Calculated properties

HSE06 run on Ti2Ag (space group I4/mmm, #139), Na on the Ti site (NaTi), substitution level 1/18 finished: electronic density of states near the Fermi level (within about 0.4 eV) = 0.435 states/eV per atom
GGA-PBEsol run on FeCo4Ge(110) (space group C2/m, #12), 12.6 Å thick finished: E_vac − EF = 4.5 eV
HSE06 run on TiCr2 (space group Fd-3m, #227), Mn on the Ti site (MnTi), substitution level 1/8 (remark: doubtful) finished: ΔE_sub = 1.5 eV
r²SCAN run on ordered In2.5Al0.5N2As (space group P3m1, #156), neutral As-site vacancy (VAs) (next to 4 In), periodic cell with 36 atoms finished: electronic density of states near the Fermi level (within about 0.4 eV) = 0.130 states/eV per atom
PET-OMAD-S (machine-learned potential) run on Pd8Ag (space group I4/mmm) finished: B0 = 186 GPa
HSE06 run on Fe3IrSi4 (space group R3, #146) finished: electronic density of states near the Fermi level (within about 0.4 eV) = 0.201 states/eV per atom, spin polarization ratio near the Fermi energy = 4.90 %, largest local magnetic moment (spin contribution) = 1.906 Bohr magnetons
GGA-PBEsol run on Cu2HgGeSe2Te2 (space group Fmm2, #42) (remark: without LO-TO splitting) finished: highest phonon wavenumber at q = 0 (without LO–TO splitting) = 238 cm⁻¹
r²SCAN run on MgCo4Ge6(001) (space group I-42m, #121), 8.6 Å thick finished: ⟨dNN⟩ = 2.352 angstrom, distance between the top and bottom atomic planes of the slab = 8.126 angstrom, smallest interatomic separation = 2.251 angstrom